Calculated properties

Heusler FeCo$_2$Si, under biaxial strain of +2.25% in the (001) plane by r²SCAN -> volumetric mass density 7.454 g/cm3, mean NN distance 2.445 Å, smallest first-neighbour distance of silicon 2.445 Å, largest Si–ligand distance in the first coordination shell 2.445 Å, strain perpendicular to the (001) plane -2.061 %